First-principles data

r²SCAN run on Zn₂Ga₃Al₆ (R3̄m, rhombohedral) finished: nearest-neighbour bond length d(Zn–Al) = 2.75 Å, nearest-neighbour bond length d(Ga–Al) = 2.83 Å
r²SCAN run on NbWMo4 (Cmmm) finished: Mo–Mo nearest-neighbor distance = 2.73 Å, nearest-neighbour bond length d(Nb–Mo) = 2.76 Å, nearest-neighbour bond length d(W–Mo) = 2.76 Å
r²SCAN run on Sc₅Zn₃ (P4/mmm, tetragonal) finished: nearest-neighbour bond length d(Sc–Zn) = 2.88 Å
r²SCAN+rVV10 run on CsICl₆ (C2/c, monoclinic) finished: nearest-neighbour bond length d(I–Cl) = 2.49 Å, nearest-neighbour bond length d(Cs–Cl) = 3.59 Å
r²SCAN run on TiMoGa (I4/mmm) finished: Mo–Mo nearest-neighbor distance = 2.62 Å, nearest-neighbour bond length d(Ti–Ga) = 2.63 Å
r²SCAN run on CaVO(AsO4) (P21) finished: nearest-neighbour bond length d(As–O) = 1.68 Å, nearest-neighbour bond length d(V–O) = 1.86 Å, nearest-neighbour bond length d(Ca–O) = 2.24 Å
r²SCAN run on Li₃Pd (Fm3̄m, cubic) finished: Li–Li nearest-neighbor distance = 2.66 Å, nearest-neighbour bond length d(Li–Pd) = 2.66 Å
r²SCAN run on Hg2CuTi-type Fe₂CrGa finished: nearest-neighbour bond length d(Fe–Cr) = 2.54 Å, nearest-neighbour bond length d(Fe–Ga) = 2.54 Å
r²SCAN run on BaCu₃ (R3̄m, rhombohedral) finished: Cu–Cu nearest-neighbor distance = 2.47 Å, nearest-neighbour bond length d(Ba–Cu) = 3.08 Å
r²SCAN run on ZrCrP (P4/nmm, tetragonal) finished: nearest-neighbour bond length d(Cr–P) = 2.49 Å, nearest-neighbour bond length d(Zr–P) = 2.69 Å
r²SCAN run on ScHfZnAl (F4̄3m, cubic) finished: nearest-neighbour bond length d(Hf–Zn) = 2.88 Å, nearest-neighbour bond length d(Sc–Al) = 2.88 Å, nearest-neighbour bond length d(Sc–Zn) = 2.88 Å
r²SCAN run on Chevrel-phase SmMo₆Se₈ finished: nearest-neighbour bond length d(Mo–Se) = 2.52 Å, nearest-neighbour bond length d(Sm–Se) = 2.86 Å
r²SCAN run on Zr2ZnSi (P21/m) finished: nearest-neighbour bond length d(Zn–Si) = 2.45 Å, nearest-neighbour bond length d(Zr–Si) = 2.76 Å
r²SCAN run on Mg₂InGa₈ (P4/mmm, tetragonal) finished: Ga–Ga nearest-neighbor distance = 2.87 Å, nearest-neighbour bond length d(Mg–Ga) = 2.89 Å, nearest-neighbour bond length d(In–Ga) = 2.95 Å
r²SCAN+rVV10 run on CoC4N2H4Cl2 (Cmmm) finished: nearest-neighbour bond length d(C–H) = 1.08 Å, nearest-neighbour bond length d(C–N) = 1.34 Å, nearest-neighbour bond length d(Co–N) = 2.11 Å, nearest-neighbour bond length d(Co–Cl) = 2.44 Å
r²SCAN+rVV10 run on C2H8Br2Si2 (Pbca) finished: nearest-neighbour bond length d(C–H) = 1.09 Å, nearest-neighbour bond length d(Si–H) = 1.48 Å, nearest-neighbour bond length d(Si–Br) = 2.26 Å